First-principles data

Compound; Symmetry; Case; Functional; Remark; Result
Ti3Ge2SiN8; R3m; on the lattice of Sn3Ge2SiN8; r2SCAN meta-GGA; -; "average nearest-neighbour interatomic distance 1.953 angstrom; average of the 6 shortest interatomic distances from the Ti site 2.113 angstrom"
MgZnGe; P63/mmc; -; DFT-LDA; -; electronic DOS in a window of about ±0.2 eV centered on the Fermi energy 0.237 states/eV per atom
Sn3VTi4; I4/mmm, #139; -; PBEsol+SOC; -; "electronic DOS in a window of about ±0.2 eV centered on the Fermi energy 0.818 states/eV per atom; largest local magnetic moment (spin contribution) 0.502 Bohr magnetons; maximum absolute site-resolved orbital moment m_orb 0.013 Bohr magnetons"
V2WC; Cmcm, #63; -; PET-OMat-S (machine-learned potential); -; atomic volume 11 Å^3/atom
SnRhHfLi; F-43m, #216; -; MACE-MPA-0 (machine-learned potential); -; "aggregate compressional wave velocity VP 4.813 km/s; polycrystalline shear wave velocity 2.607 km/s; θD from elastic constants 340.3 K"
Sn2Mn; I4/mmm, #139; -; PET-OMat-S (machine-learned potential); not the ground state; "elastic constant C11 91.40 GPa; elastic constant C12 58.35 GPa; elastic constant C13 64.63 GPa; elastic constant C33 76.88 GPa; elastic constant C44 -78.37 GPa"
Ti4HfN5; Immm, #71; -; DFT (PBEsol); -; atomic volume 10 Å^3/atom
SrNiGa3; I4mm; -; PET-OMat-S (machine-learned potential); -; lowest zone-centre optic mode frequency (negative when imaginary) 81.09 1/cm
MgPb2SSe2; I4mm, #107; -; r2SCAN meta-GGA; -; atomic volume 26 Å^3/atom
LuBaTe2F; P4/mmm, #123; -; r2SCAN meta-GGA; -; "calculated density 6.349 g/cc; average nearest-neighbour interatomic distance 2.794 angstrom; lattice parameter along the a axis 5.939 angstrom; c-axis lattice parameter 4.349 angstrom; average of the 2 shortest interatomic distances from the Lu site 2.175 angstrom"
GaTiBr6; R-3, #148; -; GAM; -; atomic volume 30 Å^3/atom
W2VS5Te; P3m1; -; vdW-DF2; doubtful: it includes the strain energy of another functional's geometry; E_f -0.6 eV per atom
BeMn3Te4; P-4m2; +2.25% uniaxial strain along [110], other dimensions held; HSE06 hybrid DFT; doubtful: the k-points may have missed a band edge, or a crossing of bands; computed band-gap energy 2.7 eV
RuCo2IrSi4; Pmmm, #47; at 10 gigapascals; optB88-vdW; -; computed band-gap energy 0.0 eV
WMo3S6Se2; Imm2; -; SevenNet-0+D3(BJ) (machine-learned potential); without LO-TO splitting; top zone-centre optical mode 429 1/cm
Nb6Ta2Ti; P-31m, #162; -; SevenNet-0 (machine-learned potential); without LO-TO splitting; top zone-centre optical mode 147 1/cm
Y6Al3O2; I4/mmm; -; SevenNet-l3i5 (machine-learned potential); -; lowest zone-centre optic mode frequency (negative when imaginary) 42.85 1/cm
Pt8SeS7; P1; -0.8% uniaxial strain along [010]; DFT (PBEsol); -; "strain energy per atom 0.432 meV/atom; stress along the uniaxial loading direction (positive for tension) -0.962 GPa"
InAg6V; P4/mmm, #123; -; HSE06 hybrid DFT; not the ground state; computed band-gap energy 0.0 eV
Ga2Ti7O6; C2/m, #12; -; r2SCAN meta-GGA; -; electronic DOS in a window of about ±0.4 eV centered on the Fermi energy 0.393 states/eV per atom
PdNi2Co; P4/mmm, #123; -; DFT (PBEsol); -; atomic volume 12 Å^3/atom
Pd3Sn; Fm-3m; -; RPA@r²SCAN; -; E_f -0.6 eV per atom
BiIn; P4/nmm, #129; uniaxial strain ∥ [110]: +2%, transverse dimensions constant; r2SCAN meta-GGA; -; "strain energy per atom 2.262 meV/atom; stress along the uniaxial loading direction (positive for tension) 1.094 GPa"
Pt4CoCuAl6; I4/mmm; +0.5% biaxial strain in the (001) plane; DFT (PBEsol); -; "electronic DOS in a window of about ±0.4 eV centered on the Fermi energy 0.359 states/eV per atom; strain energy per atom 0.289 meV/atom; average in-plane stress (tensile positive) 0.641 GPa"